Calculated properties

rev-vdW-DF2 gives Al in place of one Rh atom 1.8 Å below the Rh(100) surface a height of Al above the clean surface's top atoms of -1.84 Å, a displacement of Al from the lattice site of 0.01 Å, a distance from Al to the nearest Rh of 2.62 Å, a Bader charge of Al of 2.01 e and a largest displacement of a host atom of 0.03 Å.
HSE06-D3(BJ)//r2SCAN+rVV10 gives the reaction O-H* + Si2Cl6 → O-SiCl3* + SiHCl3 (first ligand exchange; SiCl3 = trichlorosilyl) on SiO<sub>2</sub>(101) (α-cristobalite, 4.9 single silanols/nm²) (1.63 nm² cell) a lowest unoccupied level of the slab (after the step, with any gaseous product gone, relative to vacuum) of -1.38 eV.
scalar-relativistic ωB97M-V gives an isolated neutral W–Ir atom pair (lowest electronic state found, relative to the separate atoms) (remark: not checked against measurements) an interaction energy (1 Å apart) of 285.2 eV.
r2SCAN+rVV10 gives the reaction Al* + 3 HCl(g) + pyridine(g) → Al vacancy holding 3 H + AlCl3(py)(g) (py = pyridine) at a top Al atom (originally bonded to 3 O) on bare amorphous Al2O3 (1.11 nm² cell) (remark: not checked against measurements; one patch of a glass that a learned potential made) an overall reaction energy per atom removed of -3.95 eV.
r²SCAN gives an O atom (bonded to 2 Ga and 1 Zn; 3.16 Å from the defect) at interstitial H (charge -1; as H on metal; nearest metals Zn at 1.7 Å, In at 1.9 Å, Zn at 3.0 Å, Ga at 3.3 Å and Ga at 3.5 Å) in amorphous InGaZnO4 of low density (5.53 g/cm³) (remark: such values missed their lab check; a learned potential made the glass; usually not the lowest form at this charge) a quadrupole coupling C_Q of ¹⁷O of 4.64 MHz and a field-gradient asymmetry η of 0.66.
PBE0-D3(BJ)//ωB97X-D3(BJ) gives the vapor-phase elimination of atomic O from CrO<sub>2</sub>Cl<sub>2</sub> to give CrOCl<sub>2</sub> (remark: not checked against measurements; the double hybrid and the other functionals disagree) a bond dissociation energy at 0 K of 3.54 eV.
r²SCAN gives an ordered alloy with B substituting for 1 of 32 Si atoms in Si (Fd-3m, cubic) (neutral Si31B cell of symmetry I-43m, in shear on (111) along [11-2], other stresses relaxed) a strain normal to the plane (at 21% shear strain) of -0.2 %, a strain normal to the plane (at 24.5% shear strain) of -0.3 %, a strain normal to the plane (at 28% shear strain) of -0.4 %, a strain normal to the plane (at 31.5% shear strain) of -0.7 % and a strain normal to the plane (at 35% shear strain) of -0.9 %.
rev-vdW-DF2//r2SCAN+rVV10 gives the reaction Hf(MeCp)2Me(OMe) → Hf(MeCp)2(OMe)* + Me* (Hf(MeCp)2Me(OMe) = methoxo(methyl)bis(methylcyclopentadienyl)hafnium) at a full inhibitor layer of ethanol (bound by EtOH → C2H5O* + ½ H2; 4.7 per nm²) on bare Cu(111) surface (1.48 nm² cell) (remark: not checked against measurements; a product has no bond to the surface, and might desorb; the inhibitors move aside, over an unknown barrier) a reaction energy (from the separated reactants to the adsorbed products) of 0.96 eV.
transition-state theory on r2SCAN+rVV10 predicts that the reaction Si(nBu)(OH)3 → Si(nBu)(OH)2* + OH* (Si(nBu)(OH)3 = butyltrihydroxysilane) on bare TiN(100) slab (1.16 nm² cell, gas at 10 Pa) (remark: this method missed its lab check on sticking probabilities; the product can fall back, so it assumes a further step that takes 1 s; with estimated vibrations) has a log10 of the net rate per site in s⁻¹, ignoring competing reactions (150 °C) of -4.1, a log10 of the net rate per site in s⁻¹, ignoring competing reactions (250 °C) of -3.0, a log10 of the net rate per site in s⁻¹, ignoring competing reactions (350 °C) of -2.8 and a log10 of the net rate per site in s⁻¹, ignoring competing reactions (450 °C) of -4.5.
r²SCAN predicts that a pair of nitrogen interstitials in cubic Al (Fm-3m, cubic) (108-site supercell, 2.55 Å apart, sharing 2 host neighbours, each N beside 4 Al) (remark: not checked against measurements; the interaction reaches far, so further shells and periodic images may matter) has a binding energy (positive if they attract) of -0.356 eV.
ωB97X-D3(BJ) predicts that gaseous MoO2(NEt2) (name: (diethylamido)dioxomolybdenum) has a Hirshfeld charge on the Mo atom of 0.78 e, a Hirshfeld charge on each O atom of -0.40 e, a Hirshfeld charge on the diethylamido ligand of 0.02 e, a Hirshfeld spin population on the Mo atom of 0.96, a Hirshfeld spin population on each O atom of 0.02 and a Hirshfeld spin population on the diethylamido ligand of 0.00.
LAK + Boltzmann transport gives hcp Ru(11-20) roughened by 0.75 monolayer of its own atoms on random lattice sites (mean of 2 samples, 80 Å² surface cell) (remark: the same calculation in r2SCAN missed its lab check) a diffuseness 1 - p of electron scattering (share of drift momentum lost, 0 if specular) of 0.805, an added resistivity times thickness per surface of a thick film (averaged over current directions) of 6.18 μΩ cm nm, an added resistivity times thickness per surface of a thick film (current along [0001]) of 3.53 μΩ cm nm and an added resistivity times thickness per surface of a thick film (current along [1-100]) of 8.83 μΩ cm nm.